First-principles data

NiSi (Pnma), vacancy-mediated Sb diffusion, on Si's site, paired with a vacancy of Si, axes b < a < c by PBEsol on r²SCAN geometries (remark: the same calculation in r2SCAN missed its lab check; an upper bound) -> activation energy for diffusion with a frozen-in vacancy concentration 1.10 eV
bare Ta(110), ordered monolayer of the amine C12H27N (R-NH2 → RNH2*, R = dodecyl) by rev-vdW-DF2 (remark: this kind of calculation missed its lab check) -> optimal packing density among 3.72, 4.35 and 5.21 (lowest energy per molecule) 3.72 molecules/nm²